Computed values

MS-PBEl predicts that orthorhombic V3C4 (vanadium carbide) [Immm, No. 71] has a density of states within about 0.2 eV of the Fermi level of 0.551 states/eV per atom.